Simulation summary

Calculations on Ir_Si in zinc-blende SiC (3C polytype, charge 0, spin 1/2, about Cs symmetry, nucleus: C with 4 Si at 1.88 to 1.89 Å, 4.77 Å from the atom with the most spin, mean of 2 alike, the 2nd highest in isotropic coupling's size of 4 such) with DD-PBE0 on HSE06 geometries (remark: probably depends on the cell's size) yield an A_iso(¹³C) of 14.0 MHz, a dipolar part of the ¹³C hyperfine interaction, (A∥ − A_iso)/2 of 0.79 MHz and a N↑ − N↓ in the atom's Voronoi cell of 0.009 electrons.
Calculations on Be on C's site next to Si on C's site in C [Fd-3m] (charge -1, spin 1/2, about C3v symmetry, nucleus: C with 4 C at 1.54 to 1.56 Å, 4.23 Å from the atom with the most spin, mean of 3 alike) with DD-PBE0 on HSE06 geometries yield an A_iso(¹³C) of 7.83 MHz, a dipolar part of the ¹³C hyperfine interaction, (A∥ − A_iso)/2 of 0.62 MHz and a N↑ − N↓ in the atom's Voronoi cell of 0.004 electrons.